DFT results

1. a-In–Ga–Zn–O with cation ratio In:Ga:Zn = 2:1:3, O atom (bonded to 2 In and 2 Zn at 1.99 to 2.24 Å), quenched, defect-free, sample ID 7: HSE06 on r²SCAN geometries (remark: such values missed their lab check; a learned potential made the glass) quadrupole coupling C_Q of ¹⁷O -2.81 MHz
2. bare RuO2(110), ordered monolayer of the phosphonic acid C4H11O3P (R-PO(OH)2 → RPO3H* + H*, R = butyl, H* on a surface anion), 2.55 molecules per nm², 1 per cell: rev-vdW-DF2 (remark: this kind of calculation missed its lab check; r2SCAN+rVV10's magnetism here may be an artefact; such changes were mostly too negative; without spin, though the layer may be magnetic) change in work function on coating -0.76 eV
3. β-Si3N4(0001) with 6.0 OH and 6.0 NH per nm², band of the N-H stretch of hydrogen-bonded NH bonded to two Si (one mode per cell) at the reacting site before the step O-H* + Hf(NMe2)4 → O-Hf(NMe2)3* + HNMe2, 1.5 nm² cell: r²SCAN+rVV10 (remark: such values missed their lab check in r2SCAN+rVV10; rough for a hydrogen-bonded group) anharmonic wavenumber (Morse estimate) 3240 cm-1
4. C [Fd3̄m, no. 227], defect pair of a substitutional sulfur atom and a single vacancy (S(C)–v(C)), ground-state structure at each charge state q: r2SCAN meta-GGA lowest principal value of the elastic dipole (positive if it expands the crystal) (charge 0) -28.1 eV, middle principal value of the elastic dipole (positive if it expands the crystal) (charge 0) 19.9 eV, highest principal value of the elastic dipole (positive if it expands the crystal) (charge 0) 19.9 eV
5. MgAl2O4 spinel [Fd-3m], Se on O's site: HSE06 hybrid DFT emission width at 300 K (electron capture at charge +1) 0.74 eV
6. In_Ta in a-Ru₃₇Ta₃₇N₂₆, mean of the per-site values: RPBE on r²SCAN geometries (remark: not checked against measurements; a learned potential made the glass; only 2 sites gave a value; sites were chosen for an easy hop of the host's atom) barrier to hop into a neighbouring Ta vacancy 0.44 eV
7. TiSi₂ [Cmcm, no. 63], V_Si–C complex, lowest-energy Si site: PBEsol on rescaled r²SCAN geometries (remark: not checked against measurements) log10 of the vacancies per host atom needed to trap half of the C (100 °C) -19.7, log10 of the vacancies per host atom needed to trap half of the C (400 °C) -11.4, log10 of the vacancies per host atom needed to trap half of the C (800 °C) -7.5
8. 4H-SiC [P6₃mc, no. 186], defect pair of magnesium incorporated on the silicon sublattice and titanium incorporated on the silicon sublattice (Mg(Si)–Ti(Si)), 4H polytype, charge 0, C1 symmetry, local vibrational mode: the 3rd highest of 4, mostly of atoms other than the defect's Mg, in a phonon gap: PBEsol at r²SCAN's lattice (remark: its lab check passed, but had no case like this; the ground state's spin is unsure) harmonic wavenumber 645 cm-1